First-principles data

HSE06 run on rutile titania (space group P4_2/mnm, #136), H interstitial, net spin 0 μB at charge +1 and 1 μB at charge 0 (remark: depends on the cell's size; from an extrapolated curve; such values missed their lab check) finished: relaxation energy (charge 0, from the geometry of charge +1) = 0.86 eV, Huang Rhys factor (charge 0, from the geometry of charge +1) = 25
r2SCAN run on single Mo interstitial in densified amorphous SiO2, charge +1, mean over cells (remark: the glass is a bond-switching model; an electronic state is unsure) finished: Bader charge of Mo (at the transition state of migration) = 0.94 e, net spin moment (at the transition state of migration) = 5 μB, distance from Mo to its nearest atom (at the transition state of migration) = 2.29 Å, strain energy of the glass (at the transition state of migration) = 0.72 eV
r²SCAN molecular dynamics run on clean Cu(110) + 11.2 Cl/nm², recoil ejection of Cu from the surface, kick along the outward normal to the Cu atom, which has 3 Cu-Cu and 3 Cu-Cl bonds to the surface and lies 0.84 Å below the highest atom, 0.72 nm² cell at 0 K, one trajectory after a recoil of 4.862 eV, the departing fragment being the kicked atoms with any ligands that hung on them, less any that have broken away finished: kinetic energy of the departing fragment along the normal (at 14.69 fs) = 4.54 eV, kinetic energy of the departing fragment along the normal (at 27.08 fs) = 3.99 eV, kinetic energy of the departing fragment along the normal (at 43.12 fs) = 3.19 eV, kinetic energy of the departing fragment along the normal (at 61.64 fs) = 2.20 eV, kinetic energy of the departing fragment along the normal (at 80.74 fs) = 1.31 eV, kinetic energy of the departing fragment along the normal (at 116.18 fs) = 0.30 eV
rev-vdW-DF2 run on the reaction cyclo[CH2CH2CH2CH2CH]* → cyclo[CH2CH2CH2CHCH]* + H* on Al-terminated D023-ZrAl3(110) finished: C-H distance in the transition state (breaking bond) = 1.62 Å, magnitude of the transition state's imaginary frequency (rigid slab) = 807 cm-1, net Bader charge on the adsorbate in the transition state = -0.83 e, zero-point correction to the forward barrier = -0.17 eV
r2SCAN run on ZrSiO4 (space group I41/amd), interstitial Al, in the lowest form on its migration path (remark: not checked against measurements) finished: lowest principal value of the elastic dipole (positive if it expands the crystal) (charge +3, Fermi level at the valence band top) = 7.4 eV, middle principal value of the elastic dipole (positive if it expands the crystal) (charge +3, Fermi level at the valence band top) = 9.9 eV, highest principal value of the elastic dipole (positive if it expands the crystal) (charge +3, Fermi level at the valence band top) = 19.0 eV
HSE06 on r²SCAN geometries run on cubic BN (F-43m) doped with Si on 6.25% of the N sites (5.3×10²¹ cm⁻³), periodic array of neutral dopants, at the undoped r2SCAN lattice, site symmetry -43m, no spin-orbit coupling (remark: not checked against measurements; another form is close in energy, and other methods may prefer it; unreliable, as the coarse k-mesh may polarize the carriers falsely; its carriers are neither clearly free nor bound) finished: magnetic moment per dopant = 1 μB, magnetic moment on Si = 0.22 μB, magnetic moment on Si's neighbors = 0.27 μB
DD-r²SCAN run on bixbyite In2O3 (space group Ia-3), Sn on In's site next to a vacancy of In, on the In site with 6 O neighbours at a mean 2.18 Å and the In site with 6 O neighbours at a mean 2.19 Å, net spin 1 μB at charge +1 and 0 μB at charge 0 (remark: one charge is never the lowest (negative U); such values missed their lab check) finished: relaxation energy (charge +1, from the geometry of charge 0) = 1.50 eV, Huang Rhys factor (charge +1, from the geometry of charge 0) = 43, effective phonon energy (charge +1, along the +1/0 configuration coordinate) = 32 meV, relaxation energy (charge 0, from the geometry of charge +1) = 1.54 eV, Huang Rhys factor (charge 0, from the geometry of charge +1) = 46, effective phonon energy (charge 0, along the +1/0 configuration coordinate) = 31 meV
r²SCAN+rVV10 run on clean GaAs(001)-c(4×4)β, strained by +3.0% in its plane, neutral C atom on As's site, 1.35 nm² cell finished: mean length of the C atom's bonds to the host (in the top atomic layer) = 1.96 Å, mean length of the C atom's bonds to the host (in the second atomic layer (a fourfold site next to two anions)) = 2.04 Å, mean length of the C atom's bonds to the host (in the second atomic layer (a threefold site next to one anion)) = 1.97 Å, mean length of the C atom's bonds to the host (in the fourth atomic layer) = 2.02 Å, mean length of the C atom's bonds to the host (in the sixth atomic layer) = 2.05 Å, mean length of the C atom's bonds to the host (in the eighth atomic layer) = 2.05 Å
r²SCAN+rVV10 run on neodymium-doped HfO2 in the polar Pca2_1 phase, Nd on 6.25% of cation sites with compensating V_O on 1.56% of O sites, (001) film at 0% biaxial strain, one quasi-random Hf30Nd2O63 cell, uniform polarization reversal with the polar and spacer layers swapping roles finished: mean travel of the anions relative to the cations = 0.531 Å, effective charge of an anion over its travel = -1.94 e
DD-r²SCAN run on alpha-aluminum oxide (space group R-3c, #167), As atom occupying an Al lattice site, net spin 1 μB at charge -1 and 0 μB at charge -2 (remark: such values missed their lab check) finished: vertical emission energy if radiative (electron capture at charge -1) = 1.12 eV, vertical photoionization energy (electron release from charge -2) = 4.49 eV, vertical emission energy if radiative (hole capture at charge -2) = 5.66 eV, vertical photoionization energy (hole release from charge -1) = 9.03 eV
HSE06 ΔSCF on r²SCAN+rVV10 geometries run on bare wurtzite ZnO(10-10), Cl atom (in BCl2; bonded to B) of reacted BCl3 (split into BCl2 (on O and Zn) and Cl (on Zn)), coverage 0.75 per nm² (remark: its lab check passed, but had no case like this; other products may be lower) finished: core-level Cl 2p3/2 binding energy (from the vacuum level of the adsorbate-free surface, calibrated to one measured line) = 205.70 eV
PBEsol run on AlN (aluminum nitride) (space group P6_3mc, #186), ordered alloy with tellurium at a site fraction x = 1/8 on the nitrogen sublattice, wurtzite structure, neutral Al8N7Te cell of symmetry P3m1, in tension along [0001], other stresses relaxed (remark: the structure may change to another form before the highest stress) finished: true tensile stress (at 22.5% tensile strain) = 22.6 GPa
r²SCAN+rVV10 run on acetic acid adsorbed on bare tetragonal SrTiO3(001), TiO2-ended, coverage 0.83 per nm², intact (remark: the real surface's reconstruction is left out; at best metastable, as a reacted form is lower in r2SCAN+rVV10) finished: net Bader charge on the adsorbate = -0.07 e, vacuum level shift on adsorption = 0.23 eV
PBEsol ΔSCF on r²SCAN+rVV10 geometries run on bare, unpassivated (001) surface of the C54 polymorph of TiSi2, surface Ti atom (bonded to 8 Si, and to F of the adsorbate; level with the adsorbate-free surface's top heavy atom) beside intact adsorbed octafluorocyclobutane, coverage 0.64 per nm² (remark: its lab check passed, but had no case like this; the thin slab distorts; the surface is metastable, as it has a lower form; at best metastable, as a reacted form is lower) finished: core-level Ti 2p3/2 binding-energy shift (relative to the substrate's own line) = 0.45 eV
ωB97M-V/SMD//B3LYP-D4 run on the intermediate in the aqueous cleavage of the Ge-O bond of GeH(GeH3)2-OH (a cluster model of germanium) by OH⁻, 3 further explicit waters, etchant at 1 mol/L, associative path; at this point: adduct finished: Ge-O Wiberg bond order (bond to the leaving group) = 0.42, intrinsic atomic orbital charge on the central Ge = 0.59 e, intrinsic atomic orbital charge on the leaving O = -0.93 e
PBEsol on r²SCAN geometries run on SiO2 (silicon dioxide), silicon recoil atom, α-quartz structure, bonded to 4 O, 180-atom cell at 0 K, kicked along [-0.41 0.18 0.24 -1], 51° from pointing at a bonded neighbour, on a line that passes 1.2 Å from the O atom 1.1 Å ahead, one trajectory after a recoil of 32.6 eV (remark: not checked against measurements) finished: potential energy over the perfect crystal's (at the trajectory's highest frame) = 22.36 eV